crystal  symmetry  system  functional  remark  result
Ir(111) surface with a 1/4 ML (2×2) oxygen overlayer in fcc hollow sites  -  C atom (bonded to O and Mo; one of 4 alike) of intact adsorbed Mo(CO)6, areal coverage of 0.98 per square nanometer  r²SCAN+rVV10  partly dissociated, with a bond stretched by over 18%; at best metastable, as a reacted form is lower; a bond of the surface opens  d(C–O) 1.14 Å; d(C–Mo) 2.05 Å; vertical offset Δz from the highest non-H atom of the pre-adsorption surface 3.7 Å
monoclinic HfO₂  -  C-on-O substitution paired with a Sc-on-Hf substitution, charge state +2, 3-fold coordinated O site, C1 symmetry  HSE06 at r²SCAN's lattice  -  minimum C-O bond distance at the defect site 1.361 Å
alpha-quartz SiO₂  P3₂21  C-on-Si substitution paired with a Mg-on-Si substitution, charge state -1, C1 symmetry  HSE06 at r²SCAN's lattice  -  minimum C-O bond distance at the defect site 1.211 Å
clean (110) surface of molybdenum  -  C atom (in C5O5W; bonded to O and W, and to 3 Mo of the surface; one of 3 alike) of the adsorbed product of the step W(CO)6 → W(CO)5* + CO*, areal coverage of 0.89 per square nanometer  r²SCAN+rVV10  the product may have lower forms  d(C–O) 1.29 Å; d(C–W) 2.12 Å; shortest adsorbate–surface C–Mo distance 2.25 Å; max. C-Mo bond length (adsorbate-substrate) 2.37 Å; vertical offset Δz from the highest non-H atom of the pre-adsorption surface 1.7 Å